Calculations on the Σ7 (41-50) twin boundary in WC-type TaN with RPBE (remark: not checked against measurements; a lower structure may exist) yield a W_sep of 2.91 J m-2.
With r2SCAN, we obtain for monoclinic HfO₂ with a (001) twin boundary (remark: not checked against measurements; may depend on the cell's size) a W_sep of 2.94 J m-2.
With RPBE, we obtain for the Σ49 (9-14)[11-2] symmetric tilt grain boundary in fcc Cu (remark: not checked against measurements) a W_sep of 1.96 J m-2.
With RPBE, we obtain for the Σ9 (114)[1-10] symmetric tilt grain boundary in bcc W (remark: not checked against measurements) a W_sep of 4.78 J m-2.
Calculations on the symmetric Σ13 [-111] tilt boundary on (431) planes in CsCl-type IrAl with RPBE (remark: not checked against measurements) yield a W_sep of 2.57 J m-2.
Calculations on the Os2Al3-type Ru2Al3(110) / 3.2 O atoms per nm² / Os2Al3-type Ru2Al3(110) junction (listed from the bottom up, close-packed rows parallel) with RPBE (remark: the same calculation in r2SCAN missed its lab check; an idealized interface) yield a W_sep at the weakest cut of 2.67 J m-2.
With RPBE, we obtain for the Σ5 (430)/(100)[001] asymmetric tilt grain boundary in bcc Ta (remark: not checked against measurements) a W_sep of 3.31 J m-2.
Calculations on the Σ37 (610)[001] symmetric tilt grain boundary in CsCl-type NiAl with r2SCAN (remark: not checked against measurements) yield a W_sep of 3.81 J m-2.
With r2SCAN, we obtain for the Σ5 (110)/(7-10)[001] asymmetric tilt grain boundary in diamond-cubic Si (remark: not checked against measurements) a W_sep of 2.82 J m-2.
With RPBE, we obtain for the Σ3 (774)/(558) ATGB with a [1-10] tilt axis in bcc-Mo (remark: not checked against measurements) a W_sep of 3.90 J m-2.
With RPBE, we obtain for the (110) twin boundary in B20 CoSi (remark: not checked against measurements; a lower structure may exist; the cut leaves faces that lie above the crystal's plain ones) a W_sep of 3.19 J m-2.
With PBEsol, we obtain for the boundary between matrix and twin for (323) twinning in C11b-phase MoSi₂ (remark: not checked against measurements) a W_sep of 3.71 J m-2.
With RPBE, we obtain for the (212) twin boundary of MnP-structured NiSi (remark: not checked against measurements) a W_sep of 2.25 J m-2.
Calculations on the Σ5 (001) twist grain boundary in CsCl-type RuAl with PBEsol (remark: not checked against measurements; a lower structure may exist; the work of separation may be too high) yield a W_sep of 4.08 J m-2.
With PBEsol, we obtain for the Σ31 (7-32)[11-2] symmetric tilt grain boundary in rock-salt TiN (remark: not checked against measurements) a W_sep of 2.72 J m-2.
Calculations on the CoSi₂/F/CoSi₂ stack (fluorite (111) leads, both Si-terminated, 3.3 F atoms/nm²) (stacking from bottom to top, close-packed rows parallel, leads aligned) with r2SCAN (remark: this method missed its lab check; an idealized interface) yield a W_sep at the weakest cut of 2.19 J m-2.